CsLiFeCrV2O9 (P2_1/m) was studied in r²SCAN, where its formation energy equals -2.4 eV/atom.
Na3LaOs2Si2O12 (P2_1) was studied in HSE06, where its formation energy equals -2.1 eV/atom.
Within r2SCAN+rVV10, FeIrAl (C2/m) is found to have a formation energy of -0.6 eV/atom.
Y2MnFeCo2Si4 (P-4m2) was studied in r²SCAN, where its formation energy equals -0.7 eV/atom.